{"compound": "monoclinic ordered NaLuSe1.25S0.75", "space_group": "No. 8", "method": "WC", "remark": "doubtful: it includes the strain energy of another functional's geometry", "energy of mixing from NaLuSe2 and NaLuS2 in the R-3m structure [meV/atom]": 9.143}